Simulation summary

[GFN1-xTB (tight binding)] Si7C6Ge [Cm]: minimum optical phonon frequency ω_min at the Γ point (imaginary modes negative) = -564.2 cm⁻¹
[HSE06 hybrid DFT] WCrO6 [P4mm] (remark: doubtful: the gap is so narrow that the bands may be crossed or inverted): calculated electronic band gap = 0.07 eV